DFT results

Q: What does r2SCAN meta-GGA give for Y6Ga2S3 [C2/m]?
A: The imaginary part of the interband dielectric function at 3 eV is 7.1 and the imaginary part of the interband dielectric function at 5 eV is 6.0.

Task: estimate the r2SCAN meta-GGA result for Na2CaGdF8 [I-4m2].
Answer: volume per atom 13 Å³/atom

Task: estimate the r²SCAN+rVV10 result for CaHf4Se8 [R-3m].
Answer: imaginary part of the interband dielectric function at 0.5 eV 5.8, imaginary part of the interband dielectric function at 0.75 eV 0.87, imaginary part of the interband dielectric function at 1 eV 0.27, imaginary part of the interband dielectric function at 1.25 eV 0.10, imaginary part of the interband dielectric function at 1.5 eV 0.04 and imaginary part of the interband dielectric function at 2 eV 0.71

Task: estimate the r2SCAN meta-GGA result for Zr2Pd2Cu [P4/mbm].
Answer: Fermi-level DOS projected onto Zr 4d orbitals (per eV per Zr atom) 1.21, Fermi-level DOS projected onto Pd 4d orbitals (per eV per Pd atom) 0.15 and Fermi-level DOS projected onto Cu 3d orbitals (per eV per Cu atom) 0.15

Task: estimate the r2SCAN meta-GGA result for NaIrF6 [R-3].
Answer: energy above the convex hull 0.0 meV per atom, E_coh 3.76 eV/atom, ρ 4.71 g/cc and DFT+SOC formation energy -2.110 eV/atom

Task: estimate the r2SCAN meta-GGA result for ordered PdSn0.25Ge0.75 [Pm].
Answer: closest Pd–Ge contact distance 2.50 Å and closest Pd–Sn contact distance 2.65 Å

Task: estimate the r2SCAN meta-GGA result for CuZnPtO4 [Imma].
Answer: volume per atom 11 Å³/atom

Q: What does r2SCAN meta-GGA give for Mg2CuAuBi2 [Pm]?
A: The D(E_F) with spin-orbit interaction is 0.17 per eV per atom.

Q: What does r²SCAN+rVV10 give for C12H16N6O10 [P-1]?
A: The mean Bader charge on carbon atoms is 0.77 e, the mean Bader charge on hydrogen atoms is 0.48 e, the mean Bader charge on oxygen atoms is -1.25 e and the mean Bader charge on nitrogen atoms is -0.73 e.

Q: What does r2SCAN meta-GGA give for Hf3ZrZn8 [P3m1]?
A: The Fermi-level DOS projected onto Hf 5d orbitals (per eV per Hf atom) is 0.83, the Fermi-level DOS projected onto Zr 4d orbitals (per eV per Zr atom) is 0.82 and the Fermi-level DOS projected onto Zn 3d orbitals (per eV per Zn atom) is 0.014.

Q: What does r2SCAN meta-GGA give for TaPd4Pt [C2/m]?
A: The D(E_F) with spin-orbit interaction is 0.71 per eV per atom.

Q: What does r2SCAN meta-GGA give for Sr2IrTaO6 [C2/m]?
A: The VB1–VB2 splitting is 0.01 eV.

Task: estimate the r2SCAN meta-GGA result for Sc4Ir2Ga [R-3m].
Answer: average Bader volume per Sc atom 11.4 Å^3, average Bader volume per Ir atom 33.8 Å^3 and average Bader volume per Ga atom 20.2 Å^3

Task: estimate the r²SCAN+rVV10 result for Ga2Te5 [Cc].
Answer: m_h* (8° from a*) 0.23 mₑ, hole effective mass at 8° from the c axis 0.61 mₑ and hole effective mass along the b axis 3.4 mₑ

Q: What does r2SCAN meta-GGA give for NbRuPtZn [I-4m2]?
A: The D(E_F) with spin-orbit interaction is 0.35 per eV per atom and the cohesive energy including spin-orbit coupling is 5.27 eV/atom.

Q: What does r²SCAN+rVV10 shifted to the HSE06 gap give for CsScP2Se2S5 [C2]?
A: The long-wavelength index of refraction is 2.26, the optical dielectric constant is 5.12, the index of refraction n for 589 nm light is 2.39, the birefringence Δn at long wavelengths is 0.114, the 589 nm birefringence is 0.158 and the direct absorption edge (α = 1 μm⁻¹) is 2.98 eV.

Task: estimate the r2SCAN meta-GGA result for YAu6Al [C2/m].
Answer: unscreened free-electron (Drude) plasma energy 5.13 eV, lowest of the three principal unscreened plasma energies 4.23 eV, lowest plasmon energy 11.44 eV, plasmonic quality factor −ε_1/ε_2 at 633 nm 0.62, solar absorptance of an opaque sample 32 % and daylight transmission at 10 nm thickness 25 %

Task: estimate the r2SCAN meta-GGA result for Ti6GaN [R-3].
Answer: C15 -14.0 GPa

Task: estimate the r²SCAN shifted to the HSE06 gap with spin–orbit coupling result for C5H9NO2PbS [P21].
Answer: direct absorption edge (α = 1 μm⁻¹) 3.77 eV, calculated blueshift of the absorption onset from the bandgap 0.00 eV, direct absorption edge (α = 10 μm⁻¹) 3.83 eV, α_direct at λ = 589 nm 0.00 per μm and ideal solar cell efficiency for a 0.5 μm thick absorber with direct absorption only 0.3 %

Q: What does r2SCAN meta-GGA give for BaPd2PtIn4 [R-3m]?
A: The unscreened free-electron (Drude) plasma energy is 4.84 eV, the lowest of the three principal unscreened plasma energies is 2.58 eV, the lowest plasmon energy is 10.86 eV, the plasmonic quality factor −ε_1/ε_2 at 633 nm is 0.82, the solar absorptance of an opaque sample is 38 % and the daylight transmission at 10 nm thickness is 45 %.

Task: estimate the r²SCAN+rVV10 result for SrAu2S2 [I41/amd].
Answer: bulk modulus divided by modulus of rigidity 3.10, longitudinal acoustic velocity 2.95 km/s, speed of sound (transverse waves) 1.40 km/s, mean sound speed 1.58 km/s, Debye temperature 163 K and minimum lattice thermal conductivity 0.39 W/m·K

Q: What does HSE06 hybrid DFT give for Al2MoO4(SeO3)2 [Pnma]?
A: The calculated band gap E_g is 5.0 eV.

Task: estimate the r2SCAN meta-GGA result for Nb3Fe8Ga [R3m].
Answer: bulk resistivity times mean free path along the axis where the product is largest 21.5 ×10⁻¹⁶ Ω m² and spin polarization of the current -11 %

Task: estimate the r2SCAN meta-GGA result for Ac2AsH2I [P-3m1].
Answer: density of states effective mass for electrons 2.1 mₑ, effective density of states in the conduction band at 300 K 7.4e+19 per cm³, splitting between the lowest and second-lowest conduction bands 0.60 eV, effective mass of a hole (m*_h) 0.52 mₑ, m*_DOS,h 1.3 mₑ and effective density of states at the valence band edge at 300 K 3.6e+19 per cm³